Calculated properties

Within DFT-r2SCAN, monoclinic Ca-Rh compound Ca2Rh (C2/m) (remark: metallic, and in good metals electrons carry most of the heat) is found to have a B/G of 2.24, a longitudinal sound velocity of 3.95 km/s, a transverse elastic wave velocity v_t of 2.09 km/s, an average acoustic velocity of 2.34 km/s, a Θ_D of 233 K and a κ_min of 0.51 W/(m·K).

tetragonal Rh-Ir-Ga compound RhIr3Ga4 (P4/mmm) was studied in DFT-r2SCAN (remark: metallic, and in good metals electrons carry most of the heat), where its B/G equals 3.71, its longitudinal sound velocity equals 4.71 km/s, its transverse elastic wave velocity v_t equals 2.10 km/s, its average acoustic velocity equals 2.37 km/s, its Θ_D equals 294 K and its κ_min equals 0.86 W/(m·K).

Within DFT-r2SCAN, tetragonal Y-Sc-Ga compound Y2ScGa9 (P4/mmm) (remark: metallic, and in good metals electrons carry most of the heat) is found to have a B/G of 1.86, a longitudinal sound velocity of 4.49 km/s, a transverse elastic wave velocity v_t of 2.52 km/s, an average acoustic velocity of 2.80 km/s, a Θ_D of 316 K and a κ_min of 0.76 W/(m·K).

monoclinic La6BiSb2As3 (C2/m) was studied in r2SCAN+rVV10 (remark: metallic, and in good metals electrons carry most of the heat), where its B/G equals 1.68, its longitudinal sound velocity equals 4.18 km/s, its transverse elastic wave velocity v_t equals 2.40 km/s, its average acoustic velocity equals 2.67 km/s, its Θ_D equals 250 K and its κ_min equals 0.49 W/(m·K).

orthorhombic PbCo(SeO3)2 (Pna2_1) was studied in r2SCAN+U, where its B/G equals 1.94, its longitudinal sound velocity equals 4.04 km/s, its transverse elastic wave velocity v_t equals 2.23 km/s, its average acoustic velocity equals 2.49 km/s, its Θ_D equals 307 K and its κ_min equals 0.81 W/(m·K).

tetragonal ScNi5P (scandium nickel phosphide) (P4/mmm) was studied in DFT-r2SCAN (remark: metallic, and in good metals electrons carry most of the heat), where its B/G equals 2.37, its longitudinal sound velocity equals 6.21 km/s, its transverse elastic wave velocity v_t equals 3.22 km/s, its average acoustic velocity equals 3.61 km/s, its Θ_D equals 469 K and its κ_min equals 1.3 W/(m·K).

Within DFT-r2SCAN, Sc8P3S4 (C2/m) (remark: metallic, and in good metals electrons carry most of the heat) is found to have a B/G of 1.47, a longitudinal sound velocity of 7.39 km/s, a transverse elastic wave velocity v_t of 4.42 km/s, an average acoustic velocity of 4.89 km/s, a Θ_D of 546 K and a κ_min of 1.3 W/(m·K).

Cs2NaMn(CN)6 (P21/c) was studied in DFT-r2SCAN, where its B/G equals 2.81, its longitudinal sound velocity equals 3.37 km/s, its transverse elastic wave velocity v_t equals 1.66 km/s, its average acoustic velocity equals 1.86 km/s, its Θ_D equals 204 K and its κ_min equals 0.50 W/(m·K).